Calculated properties

r²SCAN+rVV10 predicts that rhombohedral AgK₄S₈U₃ (#166) has a volume of 26 Å3/atom.
r2SCAN predicts that hexagonal Bi₃Sc₅ (#193) has a volume of 24 Å3/atom.
r2SCAN gives tetragonal CCaGa₂Ru₂ (#123) a volume of 15 Å3/atom.
r²SCAN+rVV10 gives C17H14N2O (P-1) a volume of 9 Å3/atom.